LAK on r2SCAN geometries gives an O atom (of a hydroxyl; neighbours Ga at 1.96 Å (which has 4 O), In at 2.23 Å (5 O), Zn at 2.25 Å (4 O); H at 0.969 Å; 0.97 Å from the defect) at interstitial H (charge -1; as a hydroxyl; nearest metals Ga at 2.4 Å, Zn at 2.6 Å, In at 2.6 Å, Ga at 3.0 Å and Ga at 3.1 Å) in reduced-density amorphous InGaZnO$_{4}$ (ρ = 4.75 g cm⁻³) (remark: such values missed their lab check; a learned potential made the glass; metals trap two of the electrons, and in HSE06 such forms are almost never as stable as charge +1; includes a lasting rearrangement of the glass) a C_Q (e²qQ/h) of ¹⁷O of -7.39 MHz and a η$_{Q}$ of 0.53.
LAK on r2SCAN geometries gives an O atom (bonded to 2 In and 1 Zn at 1.92 to 2.10 Å) in amorphous oxide with a metal composition of In:Ga:Zn = 1:2:1 (undefected host, quenched structure no. 4) (remark: such values missed their lab check; a learned potential made the glass) a C_Q (e²qQ/h) of ¹⁷O of 5.13 MHz.
r2SCAN with semicore states gives an O atom (bonded to 4 Zn at 1.91 to 1.98 Å) in amorphous In-Zn oxide (In:Zn = 1:5) (defect-free, quenched sample 2) (remark: such values missed their lab check; a learned potential made the glass; the sign means little, as η is near 1) a C_Q (e²qQ/h) of ¹⁷O of -1.80 MHz.
r2SCAN gives an O atom (bonded to 3 In and 1 Zn; 3.79 Å from the defect) at an O vacancy holding one H (charge -1; as H on metal; the missing O was bonded to 2 In, 1 Ga and 1 Zn; nearest metals Zn at 1.8 Å, In at 1.8 Å, Zn at 2.5 Å, In at 2.7 Å and In at 3.5 Å) in amorphous oxide with a metal composition of In:Ga:Zn = 4:1:1 (remark: such values missed their lab check; a learned potential made the glass; it may ionize in a larger cell; metals trap two of the electrons, and in HSE06 such forms are almost never as stable as charge +1; the sign means little, as η is near 1) a C_Q (e²qQ/h) of ¹⁷O of 2.85 MHz and a η$_{Q}$ of 0.93.
LAK on r2SCAN geometries gives an O atom (bonded to 2 In and 2 Ga; 2.61 Å from the defect) at an O vacancy (charge 0; the missing O was bonded to 1 In and 3 Ga; nearest metals In at 1.8 Å, Ga at 1.9 Å, Ga at 2.3 Å, Ga at 2.3 Å and Ga at 3.2 Å) in amorphous indium-gallium oxide (1:2 In:Ga) (remark: such values missed their lab check; a learned potential made the glass) a C_Q (e²qQ/h) of ¹⁷O of 2.27 MHz.
r2SCAN with semicore states gives an O atom (bonded to 1 In, 2 Ga and 1 Zn at 1.90 to 2.13 Å) in amorphous oxide with a metal composition of In:Ga:Zn = 2:2:1 (undefected host, quenched structure no. 8) (remark: such values missed their lab check; a learned potential made the glass) a C_Q (e²qQ/h) of ¹⁷O of 2.13 MHz.
LAK on r2SCAN geometries predicts that an O atom (bonded to 1 Ga and 2 Zn; 3.35 Å from the defect) at an O vacancy holding one H (charge -1; as H on metal; the missing O was bonded to 1 In, 1 Ga and 2 Zn; nearest metals Zn at 1.9 Å, Zn at 1.9 Å, In at 2.5 Å, Ga at 2.9 Å and In at 3.4 Å) in amorphous oxide with a metal composition of In:Ga:Zn = 1:1:2 (remark: such values missed their lab check; a learned potential made the glass; it may ionize in a larger cell; metals trap two of the electrons, and in HSE06 such forms are almost never as stable as charge +1; includes a lasting rearrangement of the glass) has a C_Q (e²qQ/h) of ¹⁷O of -2.84 MHz.
r2SCAN gives an O atom (bonded to 2 In and 2 Zn at 1.94 to 2.23 Å) in amorphous oxide with a metal composition of In:Ga:Zn = 4:2:3 (undefected host, quenched structure no. 5) (remark: such values missed their lab check; a learned potential made the glass) a C_Q (e²qQ/h) of ¹⁷O of -1.52 MHz and a η$_{Q}$ of 0.63.
HSE06 on r2SCAN geometries gives an O atom (bonded to 3 In; 1.80 Å from the defect) at interstitial H (charge +1; as a hydroxyl; nearest metals Zn at 2.3 Å, In at 2.6 Å, In at 2.6 Å, Zn at 2.6 Å and In at 2.9 Å) in amorphous indium-zinc oxide (2:1 In:Zn) (remark: such values missed their lab check; a learned potential made the glass) a C_Q (e²qQ/h) of ¹⁷O of 3.87 MHz.
r2SCAN with semicore states gives an O atom (bonded to 2 In and 1 Ga at 1.85 to 2.26 Å) in amorphous oxide with a metal composition of In:Ga:Zn = 5:1:6 (undefected host, quenched structure no. 3) (remark: such values missed their lab check; a learned potential made the glass) a C_Q (e²qQ/h) of ¹⁷O of -4.92 MHz.
HSE06 on r2SCAN geometries gives an O atom (bonded to 3 In and 1 Ga at 2.08 to 2.16 Å) in amorphous indium-gallium oxide (1:1 In:Ga) (undefected host, quenched structure no. 2) (remark: such values missed their lab check; a learned potential made the glass) a C_Q (e²qQ/h) of ¹⁷O of 2.29 MHz.
HSE06 on r2SCAN geometries predicts that an O atom (bonded to 4 In and 1 Zn at 1.99 to 2.63 Å) in amorphous oxide with a metal composition of In:Ga:Zn = 2:1:2 (undefected host, quenched structure no. 2) (remark: such values missed their lab check; a learned potential made the glass; the sign means little, as η is near 1) has a C_Q (e²qQ/h) of ¹⁷O of 1.38 MHz.
r2SCAN gives an O atom (bonded to 2 In and 1 Zn at 1.95 to 2.10 Å) in amorphous oxide with a metal composition of In:Ga:Zn = 1:1:4 (undefected host, quenched structure no. 2) (remark: such values missed their lab check; a learned potential made the glass) a C_Q (e²qQ/h) of ¹⁷O of 4.01 MHz and a η$_{Q}$ of 0.33.
LAK on r2SCAN geometries predicts that an O atom (bonded to 2 In, 1 Ga and 1 Zn; to 1 In, 1 Ga and 1 Zn without the defect; 3.67 Å from the defect) at an O vacancy (charge +2; the missing O was bonded to 1 In, 2 Ga and 1 Zn; nearest metals Ga at 1.9 Å, Ga at 2.2 Å, Zn at 2.3 Å, In at 2.7 Å and Ga at 3.0 Å) in amorphous oxide with a metal composition of In:Ga:Zn = 2:3:1 (remark: such values missed their lab check; a learned potential made the glass) has a C_Q (e²qQ/h) of ¹⁷O of 3.78 MHz.
HSE06 on r2SCAN geometries gives an O atom (bonded to 3 Ga; 3.91 Å from the defect) at an O vacancy (charge +2; the missing O was bonded to 4 Ga; nearest metals Ga at 2.1 Å, Ga at 2.2 Å, Ga at 2.3 Å, Ga at 2.4 Å and Ga at 3.3 Å) in amorphous Ga2O3 (remark: such values missed their lab check; a learned potential made the glass) a C_Q (e²qQ/h) of ¹⁷O of 6.06 MHz.
HSE06 on r2SCAN geometries gives an O atom (bonded to 1 In and 2 Ga at 1.90 to 2.07 Å) in amorphous In-Ga-Zn oxide (In:Ga:Zn = 1:3:2) (defect-free, quenched sample 7) (remark: such values missed their lab check; a learned potential made the glass) a C_Q (e²qQ/h) of ¹⁷O of 5.08 MHz.